Simulation summary

Formula; Space group; Case; measured; Functional; Result
GaCrMoO6; P42nm, tetragonal; 600 K; -; r²SCAN+U; "κ_lat 4.4 W/(m K); lattice thermal conductivity κ_pure of isotopically pure material 4.5 W/(m K); lattice contribution to the thermal conductivity with 100 nm grains 3.7 W/(m K); phonon thermal diffusivity 1.2 mm²/s; constant-volume volumetric heat capacity ρc_v 3.67 MJ/(m³ K); heat-capacity-weighted anharmonic phonon linewidth as a percentage of frequency 5.3"
SrCaIn4O8; R3m, rhombohedral; -; -; r²SCAN; "Sr root mean square displacement (1D RMSD) at 298 K 0.088 angstrom; Ca root mean square displacement (1D RMSD) at 298 K 0.086 angstrom; In root mean square displacement (1D RMSD) at 298 K 0.078 angstrom; O root mean square displacement (1D RMSD) at 298 K 0.089 angstrom"
chalcopyrite BeSiAs2; I-42d; -; -; r²SCAN; "largest phonon frequency in the Brillouin zone 555 cm^-1; average phonon wavenumber 304 cm^-1; first-moment Debye temperature 583 K; largest phonon band gap 144 cm^-1; vibrational energy at 0 K 56.5 meV per atom; isochoric specific heat capacity (298 K) 0.435 J g⁻¹ K⁻¹"
wulfenite (lead molybdenum oxide); I41/a, tetragonal; -; refractive index = 2.3 (mean index), size of the birefringence = 0.121 (wulfenite, at 589 nm, uniaxial negative); HSE; "electronic dielectric constant 4.63; real part of the refractive index 2.15; birefringence magnitude 0.073; optical reflectivity at photon energies below Eg 0.134; electronic polarizability αe 11.7 Å³ per formula unit"